Calculated properties

[HLE17] ZrTiFe2Ir2In2 (P-4m2): density of states within about 0.2 eV of the Fermi level = 0.235 states/eV per atom
[TM] Fe4Mn (C2/m), +3.6% biaxial strain in the (001) plane: density of states within about 0.2 eV of the Fermi level = 0.751 states/eV per atom, spin polarisation near the Fermi level = 31.66 %, largest spin moment on one atom = 2.321 μB
[LDA] MoTiTa2Si4 (Pmm2), +0.5% uniaxial strain along [010]: density of states within about 0.2 eV of the Fermi level = 0.428 states/eV per atom, energy relative to the unstrained cell = 0.318 meV/atom, uniaxial stress, positive in tension = 1.119 GPa
[r²SCAN] PtTi5 (Cmmm), +1% uniaxial strain along [010]: density of states within about 0.2 eV of the Fermi level = 1.144 states/eV per atom, energy relative to the unstrained cell = 0.491 meV/atom, uniaxial stress, positive in tension = 1.470 GPa
[PBEsol] Cu2Rh3Ba (P6/mmm): density of states within about 0.2 eV of the Fermi level = 1.246 states/eV per atom, shear modulus (Hill average) = 55.13 GPa, Young's modulus (Hill average) = 146.0 GPa, elastic constant C11 = 197.2 GPa, elastic constant C12 = 107.8 GPa, elastic constant C13 = 102.0 GPa
[AM05] L12 Ni3Si: density of states within about 0.2 eV of the Fermi level = 0.558 states/eV per atom, mean Fermi velocity = 1.491 10⁵ m/s
[r²SCAN] InBiS2 (C2/m), at 1.5 GPa: density of states within about 0.2 eV of the Fermi level = 0.128 states/eV per atom
[PBEsol] CdTe (P6_3/mmc), at 4 GPa (remark: doubtful): density of states within about 0.2 eV of the Fermi level = 0.297 states/eV per atom